Calculated properties

c-Si, vacancy next to a Li interstitial defect (Va_Si–Liᵢ), charge +1, spin 1, about Cs symmetry, nucleus: Si with 3 Si at 2.32 to 2.36 Å and 1 Li at 2.54 Å, 4.26 Å from the atom with the most spin | PBEsol on HSE06 geometries (remark: the isotropic part lacks core polarization) | ²⁹Si isotropic hyperfine coupling constant: -40.6 MHz | b(²⁹Si) (A∥ = a + 2b): -15.0 MHz
a-InGaZnO (In:Ga:Zn = 1:1:4), O atom (bonded to 2 In and 2 Zn at 1.90 to 2.51 Å), defect-free, melt-quenched sample 2 | LAK on r²SCAN geometries (remark: such values missed their lab check; a learned potential made the glass; the sign means little, as η is near 1) | C_Q (e²qQ/h) of ¹⁷O: -2.44 MHz
Cl-terminated Si₀.₅Ge₀.₅(100)-(2×1) with one Cl per dimer atom, etch step (*Ge)SiCl3 → *GeCl + SiCl2(g) (SiCl2 leaving; once the site has reacted with 2 Cl2), at the Si that starts bonded to Cl at 2.07, Cl at 2.07, Cl at 2.08, Cl at 2.69 and Ge at 2.55 Å, whose 2.07 Å bond breaks, whose 2.55 Å bond breaks, 1.22 nm² cell | RPBE//r²SCAN+rVV10 (remark: r2SCAN+rVV10 missed its lab check on barriers; includes the strain of a crowded layer; may include the relief of strain in an etched pit; one random arrangement of the alloy; other bonds change too) | backward barrier from the surface-bound products: 0.63 eV
w-AlN:B with B at 12.5% of cation sites, stress-free, Al₄₂B₆N₄₈ SQS supercell, one configuration, monodomain | r²SCAN+rVV10 (remark: this method missed its lab check) | d33: 4.1 pm/V | d31: -1.7 pm/V | d15: -1.4 pm/V | piezoelectric strain coefficient d33,f of a laterally clamped film, along c: 3.17 pm/V